Task: estimate the DFT (PBEsol) result for the band of the symmetric C-H stretch of CH3 bonded to N (2 modes per cell) at the reacting site after the step SiMe3(NMe2) → SiMe3* + NMe2* on bare α-quartz SiO2(0001) reconstructed with surface Si-O-Si bridges (simulation cell of 1.4 nm²) (remark: not checked against measurements; the product may have lower forms; rough, from few k-points).
Answer: IR intensity per cell summed over both in-plane directions 63 km/mol